Calculated properties

With r2SCAN, we obtain for Mn₂P (space group Pnma, No. 62) a magnetization of 1.65 T and a spin polarization P at the Fermi energy of -45 %.